At the B3PW91 level, a substitutional As impurity at the N site (next to 2 Ge) in monoclinic ZnY₂GeN₄ (Pm, monoclinic) (1 in 16) shows a computed largest E_g near the Fermi energy of 2.300 eV and a computed energy separation between the highest filled and lowest empty states of 2.300 eV.